Calculated properties

Ba2Au4Ge3As in P-4m2 | r2SCAN | Ba 5p electron count per atom (filled states): 6.0 | DOS-weighted average of E − E$_F$ over occupied Ba 5p states: -13.44 eV | Au 5d electron count per atom (filled states): 9.6 | DOS-weighted average of E − E$_F$ over occupied Au 5d states: -4.87 eV | Ge 4s electron count per atom (filled states): 1.7 | DOS-weighted average of E − E$_F$ over occupied Ge 4s states: -8.35 eV
ordered Ag$_2$Se$_{0.5}$S$_{0.5}$ in P4mm | r²SCAN with spin–orbit coupling | magnitude of the valence-band spin splitting: 0.00 meV | linear-in-k valence-band spin-splitting parameter: 0.06 eV Å | SOC-induced conduction-band spin splitting: 0.00 meV
Rb8O2Cl3 in C2/m | r²SCAN+rVV10 | saturation magnetization: 0.021 T | spin polarization P at the Fermi energy: 57 %
cesium lithium calcium chloride Cs$_2$LiCaCl$_5$ in Cmc2$_1$ | r²SCAN+rVV10 | formation energy from the elements: -2.45 eV per atom
thallium silver plutonium chloride TlAgPuCl$_5$ in C2/c | r²SCAN+rVV10 | net magnetic moment μ: 0.62 μB/atom
magnesium nickel antimonide Mg$_4$Ni$_5$Sb$_4$ in R3m | r2SCAN | reflectivity (450 nm): 42 % | reflectivity (550 nm): 29 % | reflectivity (633 nm): 29 % | reflectivity (650 nm): 29 %
intermetallic YPt$_2$Au in P4/mmm | r2SCAN | formation energy from the elements: -0.96 eV per atom
intermetallic La$_2$YCu in P4mm | r2SCAN | resistivity–mean free path product along the worst axis: 85.4 ×10⁻¹⁶ Ω m²
intermetallic Sc$_5$Ir$_6$Zn in Immm | r2SCAN | formation energy from the elements: -0.98 eV per atom
intermetallic Hf$_2$PdCu$_3$Al$_2$ in P$\bar{4}$m2 | r2SCAN | intraband plasma frequency: 4.32 eV | rms Fermi velocity ⟨v_F²⟩^(1/2): 7.03 ×10⁵ m/s | figure of merit ρ$_{0λ}$: 18.9 ×10⁻¹⁶ Ω m² | lowest free-carrier plasma energy: 4.29 eV | maximum plasma frequency: 4.34 eV | electrical resistivity times electron mean free path (ρ·λ) for transport along the best axis: 18.4 ×10⁻¹⁶ Ω m²
TaSiP in P4/nmm | r2SCAN | G-modulus: 117 GPa | modulus of elasticity: 291 GPa | Poisson coefficient: 0.24 | mass per unit volume: 8.81 g/cm3 | bulk modulus B: 184 GPa | universal anisotropy index A^U: 0.40
intermetallic La$_2$MnPd$_9$ in P4/mmm | r2SCAN | fractional change in magnetic moment per fractional change in volume: 0.20 | bulk modulus B: 128 GPa